HSE06 gives aluminum-site osmium (Os_Al) in 2H-aluminum nitride (charge -2, spin 3/2, about C3v symmetry, nucleus: N with 3 Al at 1.83 Å and 1 Os at 2.21 Å, 2.21 Å from the atom with the most spin, mean of 3 alike) an a_iso(¹⁴N) of 4.63 MHz, a dipolar hyperfine coupling T of ¹⁴N (A∥ = A_iso + 2T) of 0.57 MHz, a ¹⁴N nuclear quadrupole coupling constant of 1.10 MHz, a nuclear quadrupole coupling asymmetry η of 0.35, a net spin within the atom's Voronoi cell of 0.110 electrons and a site-projected net spin of s character (PAW sphere) of 0.005 electrons. DD-PBE0 on HSE06 geometries gives silicon-site manganese (Mn_Si) in sinoite (disilicon dinitride oxide) (charge 0, spin 3/2, about C1 symmetry, nucleus: N with 2 Si at 1.73 Å and 1 Mn at 1.81 Å, 1.81 Å from the atom with the most spin) an a_iso(¹⁴N) of -5.61 MHz, a dipolar hyperfine coupling T of ¹⁴N (A∥ = A_iso + 2T) of -1.96 MHz, a ¹⁴N nuclear quadrupole coupling constant of -2.08 MHz and a net spin within the atom's Voronoi cell of -0.059 electrons. HSE06 predicts that a lithium–silicon defect pair (Li_Ga–Si_Ga) in wurtzite gallium nitride (charge 0, spin 1/2, about Cs symmetry, nucleus: N with 4 Ga at 1.95 to 1.96 Å, 2.99 Å from the atom with the most spin, mean of 2 alike) has an a_iso(¹⁴N) of 4.16 MHz, a dipolar hyperfine coupling T of ¹⁴N (A∥ = A_iso + 2T) of 2.49 MHz, a ¹⁴N nuclear quadrupole coupling constant of 0.21 MHz, a nuclear quadrupole coupling asymmetry η of 0.29, a net spin within the atom's Voronoi cell of 0.043 electrons and a site-projected net spin of s character (PAW sphere) of 0.002 electrons. r2SCAN on HSE06 geometries gives Zn on B's site in BN (space group F-43m) (charge 0, spin 1/2, about C3v symmetry, nucleus: N with 4 B at 1.56 to 1.57 Å, 2.38 Å from the atom with the most spin, mean of 3 alike) (remark: in a test radical the isotropic part was over 25% off the all-electron value) an a_iso(¹⁴N) of 5.69 MHz and a dipolar hyperfine coupling T of ¹⁴N (A∥ = A_iso + 2T) of 3.14 MHz.